{"formula": "normal spinel magnesium aluminium oxide", "case": "Ni-for-Mg substitution (NiMg)", "xc": "DD-RSH-CAM", "remark": "this charge state isn't settled", "shortest Ni–O bond length, q = +4 [Å]": 1.81, "Δr(Ni) from the lattice site, q = +4 [Å]": 0.20, "shortest Ni–O bond length, q = +1 [Å]": 1.85, "Δr(Ni) from the lattice site, q = +1 [Å]": 0.00, "shortest Ni–O bond length, q = 0 [Å]": 1.96, "Δr(Ni) from the lattice site, q = 0 [Å]": 0.02}